DFT results

crystal	functional	remark	activation energy Q for diffusion parallel to [1-10], incl. any defect formation [eV]
diffusion of Bi along the Σ9 (221)[1-10] symmetric tilt grain boundary of fcc Cu	r2SCAN	this method missed its lab check	1.11